Computed values

At the r²SCAN level, a Zn atom (bonded to 4 O; 3.88 Å from the defect) at interstitial H (charge +1; as a hydroxyl; nearest metals Zn at 2.3 Å, Zn at 2.3 Å, Zn at 2.6 Å, Zn at 2.6 Å and In at 2.8 Å) in InGaZnO$_4$ in the amorphous state (remark: such values missed their lab check; a learned potential made the glass) shows a C_Q (e²qQ/h) of ⁶⁷Zn of 19.8 MHz and a η$_Q$ of 0.79.